Simulation summary

DFT (r2SCAN) predicts that monoclinic Na5Ni9O16 (10-1) (P2/m, no. 10) has a surface energy of 0.71 J/m². DFT (r2SCAN) predicts that tetragonal Cu4ZrSe4 (101) (I-42m, no. 121) has a surface energy of 0.51 J/m². DFT (r2SCAN) gives rhombohedral Th2Mn2Co15 (10-11) (R-3m, no. 166) a surface energy of 2.03 J/m². DFT (r2SCAN) predicts that L12 Fe3Ga (221) has a surface energy of 2.20 J/m². DFT (r2SCAN) predicts that trigonal K2NaCl3 (10-13) (P-3m1, no. 164) has a surface energy of 0.22 J/m². r2SCAN+rVV10 gives the (11-2) surface of Cu2SiSe3 (Cc) a surface energy of 0.57 J/m². DFT (r2SCAN) predicts that orthorhombic MgHf2N3 (203) (Pnma, no. 62) has a surface energy of 1.53 J/m². r2SCAN+rVV10 gives the (0001) surface of Cu6I5Br (P3m1) a surface energy of 0.14 J/m². DFT (r2SCAN) predicts that tetragonal LaAg2GaGe (111) (P4/nmm, no. 129) (remark: perhaps lowered by a distortion) has a surface energy of 1.02 J/m². DFT (r2SCAN) predicts that the (110) facet of orthorhombic indium oxyhydroxide (InO(OH)) (Pmn21, no. 31) has a surface energy of 0.89 J/m². DFT (r2SCAN) gives orthorhombic Ti2Ge3 (101) (Cmce, no. 64) a surface energy of 1.25 J/m². DFT (r2SCAN) predicts that the (210) surface of Ta3Ge (I-4) has a surface energy of 2.47 J/m². DFT (r2SCAN) gives orthorhombic LaPdAu (101) (Cmcm, no. 63) a surface energy of 0.84 J/m². r2SCAN+rVV10 predicts that rhombohedral ScGeSe3 (0001) (R-3, no. 148) has a surface energy of 0.15 J/m². DFT (r2SCAN) gives monoclinic Mn3Pd7 (111) (C2/m, no. 12) a surface energy of 1.79 J/m². DFT (r2SCAN) predicts that orthorhombic Sc2Ni2Sn (010) (Cmmm, no. 65) (without spin polarization) has a surface energy of 1.42 J/m². DFT (r2SCAN) gives beta-gallium(III) selenide (100) (Cc, no. 9) (remark: may be polar) a surface energy of 0.47 J/m². DFT (r2SCAN) predicts that the (001) surface of Ag2CdSnTe3S (Cm) has a surface energy of 0.21 J/m². DFT (r2SCAN) gives the (112) surface of MgRhGe2 (Cmcm) a surface energy of 0.97 J/m². DFT (r2SCAN) predicts that the (10-10) surface of wurtzite CdTe (P63mc) has a surface energy of 0.23 J/m². DFT (r2SCAN) predicts that monoclinic Zr2Nb2C3 (101) (C2/m, no. 12) has a surface energy of 2.14 J/m². DFT (r2SCAN) predicts that cubic Nb3Zn3N (111) (Fd-3m, no. 227) has a surface energy of 2.13 J/m². r2SCAN+D4 predicts that monoclinic P4O3S6 (101) (P21/m, no. 11) has a surface energy of 0.12 J/m². r2SCAN+rVV10 gives the (001) surface of CaAg2SnS4 (I-42m) a surface energy of 0.36 J/m². DFT (r2SCAN) gives spinel MnV2O4 (310) (remark: may be polar) a surface energy of 1.51 J/m². DFT (r2SCAN) gives the (11-21) surface of La2RhSi3 (P6/mmm) a surface energy of 1.30 J/m². r2SCAN+rVV10 gives tetragonal Hf5Te4 (210) (I4/m, no. 87) a surface energy of 0.92 J/m². r2SCAN+rVV10 gives orthorhombic Mg2HgTe2Se (110) (Cmc21, no. 36) a surface energy of 0.34 J/m². DFT (r2SCAN) predicts that cubic AgBi5S8 (311) (F-43m, no. 216) has a surface energy of 0.32 J/m². DFT (r2SCAN) gives monoclinic Na6Ca3U2O12 (010) (C2, no. 5) (remark: may be polar) a surface energy of 0.90 J/m². DFT (r2SCAN) gives orthorhombic calcium zirconate (001) a surface energy of 1.31 J/m². DFT (r2SCAN) gives the (11-21) surface of YCo3Ni2 (P6/mmm) a surface energy of 2.02 J/m².